Crystal; Case; Functional; Remark; Result
α-cristobalite SiO2(101) with 4.9 single silanols per nm²; "reaction O-Ta(NtBu)(NEtMe)2* + H2O → O-Ta(NtBu)(NEtMe)(OH)* + HNEtMe (co-reactant's ligand exchange; following O-H* + Ta(NtBu)(NEtMe)3 → O-Ta(NtBu)(NEtMe)2* + HNEtMe; the grafted Ta is bonded to one O of the surface), 1.63 nm² cell"; rev-vdW-DF2//r2SCAN+rVV10; "r2SCAN+rVV10 missed its lab check on barriers; a higher saddle may lie on the way; a lower path may exist; the path ends above the lowest product, and the step's own rise may be far lower; the reference surface relaxed to a lower form"; overall ΔE‡ including the desorption step (greatest rise from any state to any that follows it) 0.94 eV
heavily Sn-doped α-Ga2O3 (R-3c), [Sn] = 6.5×10²⁰ cm⁻³ (1.56% of Ga sites); neutral dopants arranged periodically, fixed undoped r2SCAN cell, without spin-orbit interaction; LAK on r2SCAN geometries; not checked against measurements; "Fermi energy measured from the bottom of the conduction band for rigid filling of the undoped host bands with as many electrons 0.864 eV; density of states at EF with the host bands unperturbed and EF shifted to give the same electron concentration 1.3e+21 per eV per cm³"
SiH2Cl2 at Ni-terminated Ni2Si(100) (δ phase, b < a < c axis convention) precovered by 5.7 CO per nm²; 1.05 nm² surface supercell; rev-vdW-DF2; "the layer rearranges into a higher form than its reference, and a lower one may exist; an adsorbed state may be short-lived"; "shortest Si–Ni bond length between adsorbate and surface 2.24 Å; shortest H–Ni bond length between adsorbate and surface 1.56 Å; Cl–Si bond length in the adsorbate 2.06 Å; longest Si-H bond length in the adsorbate 1.77 Å"
magnesium oxide; Cr dopant on a Mg site, charge 0, spin 2, about D4h symmetry, nucleus: Mg with 6 O at 2.05 to 2.11 Å, 4.23 Å from the atom with the most spin, mean of 4 alike; HSE06 hybrid DFT; the isotropic part lacks core polarization; "²⁵Mg HFC principal component Aii (smallest in magnitude) -0.40 MHz; ²⁵Mg HFC principal component Aii (middle in magnitude) -0.40 MHz; largest-magnitude principal value of the ²⁵Mg hyperfine tensor -0.65 MHz"
β-gallium oxide; vanadium dopant on a Ga site, charge 0, spin 1, on the Ga site with 6 O at a mean 2.00 Å, about Cs symmetry, nucleus: O with 2 Ga at 1.83 to 1.94 Å and 1 V at 1.98 Å, 1.98 Å from the atom with the most spin, mean of 2 alike; HSE06 hybrid DFT; -; "principal component of A(¹⁷O) with the smallest absolute value 1.26 MHz; ¹⁷O A-tensor eigenvalue of intermediate magnitude 1.57 MHz; ¹⁷O A-tensor eigenvalue of largest magnitude 4.65 MHz; core correction A1c to the ¹⁷O Fermi-contact hyperfine coupling 0.22 MHz"
amorphous oxide with a metal composition of In:Ga:Zn = 5:1:6; "O atom (bonded to 3 In and 1 Ga; 2.86 Å from the defect) at an O vacancy holding two H (charge 0; as one H on metal and a hydroxyl; the missing O was bonded to 2 In and 1 Ga; nearest metals Ga at 1.9 Å, In at 2.3 Å, In at 2.5 Å, Zn at 3.2 Å and Zn at 3.8 Å)"; LAK on r2SCAN geometries; "such values missed their lab check; a learned potential made the glass; it may ionize in a larger cell"; NQCC C_Q for ¹⁷O -3.38 MHz
gallium nitride; interstitial Ir, charge 0, spin 1/2, about Cs symmetry, nucleus: Ga with 4 N at 1.91 to 2.06 Å and 1 Ir at 2.43 Å, 2.43 Å from the atom with the most spin, mean of 2 alike; PBEsol on HSE06 geometries; the isotropic part lacks core polarization; "Fermi contact term for ⁶⁹Ga -52.4 MHz; axial hyperfine coupling constant b of ⁶⁹Ga (with A∥ = a + 2b) 4.26 MHz"
Ru(0001)-(2×2) with 0.25 ML of O in hcp sites; "Si atom (in Cl3Si; bonded to 3 Cl, and to O of the surface) of the adsorbed product of the step Si2Cl6 → SiCl3* + SiCl3* (SiCl3 = trichlorosilyl), adsorption density 0.99 nm⁻²"; RPBE ΔSCF on r2SCAN+rVV10 geometries; "its lab check passed, but had no case like this; the product may have lower forms"; Si 2p3/2 binding energy (referenced to the Fermi level, calibrated to one measured line) 102.24 eV